Calculated properties

r2SCAN with HSE06 band edges gives substitutional Se on the N site in Al₇BN₈ in Cm, No. 8 (ordered alloy, Wyckoff position 2a, neighbors: 1 B + 3 Al, mean distance 1.83 Å, optimal growth conditions for incorporation on this site, element-referenced chemical potentials Se: -1.34 eV, N: -2.75 eV) (remark: a lower state may be missing; the host itself is unstable; the chemical potentials are unsure; not converged with the cell's size; not checked against measurements) a formation energy with Fermi level at valence band top (charge +1) of -0.42 eV and a formation energy with Fermi level in mid gap of 2.13 eV.

r2SCAN with HSE06 band edges gives substitutional Si on the O site in ordered Mg₀.₅Zn₀.₅O in Pmc2₁, No. 26 (ordered alloy, Wyckoff position 2a, neighbors: 2 Mg + 2 Zn, mean distance 1.98 Å, optimal growth conditions for incorporation on this site, element-referenced chemical potentials Si: -3.1 eV, O: -3.28 eV) (remark: the host itself is unstable; the chemical potentials are unsure; not checked against measurements) a formation energy with Fermi level at valence band top (charge +2) of 0.53 eV.

DFT-HSE06 gives As on Nb's site in B-Nb2O5 in C2/c (with the pure elements as reservoirs) (remark: a hybrid suits this metal reservoir poorly; not checked against measurements) a formation energy with Fermi level at valence band top (charge +2) of 4.00 eV.

r2SCAN with HSE06 band edges predicts that Be on Ga's site in luzonite Ga3AlAs4 in P-43m (an ordered alloy, in the growth that favours it most, with chemical potentials relative to the elements of -0.1 eV for Be and -0.6 eV for Ga) (remark: not checked against measurements) has a formation energy with Fermi level at valence band top (charge -1) of 0.66 eV and a formation energy with Fermi level in mid gap of -0.17 eV.

r2SCAN+rVV10 with HSE06 band edges predicts that interstitial Ta in hexagonal MoTe₂ (optimal growth conditions for doping, Ta at -0.56 eV on a chemical-potential scale where the pure element is 0) (remark: a lower state may be missing; not checked against measurements) has a formation energy with Fermi level at valence band top (charge +2) of 2.02 eV and a formation energy with Fermi level at valence band top (charge -1) of 3.25 eV.

r2SCAN with HSE06 band edges predicts that substitutional Mn on the Al site in ordered In₀.₅Al₀.₅P in P4̄m2, No. 115 (under the most favourable growth conditions for the dopant, Δμ_Mn = -0.71 eV and Δμ_Al = -0.98 eV relative to the elemental phases) (remark: not checked against measurements) has a formation energy with Fermi level at valence band top (charge 0) of 1.05 eV, a formation energy with Fermi level at valence band top (charge -1) of 1.69 eV and a formation energy with Fermi level in mid gap of 0.55 eV.

r2SCAN+rVV10 with HSE06 band edges + a hydrogenic model with r2SCAN's band mass predicts that substitutional As on the Te site in BiSbTe₃ in P2/m, No. 10 (ordered alloy, 2n site, 1 Sb + 2 Bi nearest neighbours at a mean 3.04 Å, under the growth conditions most favourable to the defect, Δμ_As = 0 eV, Δμ_Te = -0.2 eV) (remark: an unsure finite-size correction; not checked against measurements) has a formation energy with Fermi level at valence band top (charge 0) of 0.67 eV.

r2SCAN with HSE06 band edges predicts that substitutional B on the O site in cubic La₂O₃ (under the most favourable growth conditions for the dopant, Δμ_B = -0.77 eV and Δμ_O = -6.12 eV relative to the elemental phases) (remark: not checked against measurements) has a formation energy with Fermi level at valence band top (charge -2) of 11.63 eV, a formation energy with Fermi level at valence band top (charge -3) of 16.38 eV and a formation energy with Fermi level in mid gap of -1.65 eV.

r2SCAN+rVV10 with HSE06 band edges predicts that interstitial B in rhombohedral Bi₂Se₃ in R3̄m, No. 166 (optimal growth conditions for doping, B at -0.02 eV on a chemical-potential scale where the pure element is 0) (remark: a lower state may be missing; not checked against measurements) has a formation energy with Fermi level at valence band top (charge +3) of -0.19 eV, a formation energy with Fermi level at valence band top (charge +1) of 1.19 eV and a formation energy with Fermi level in mid gap of 1.02 eV.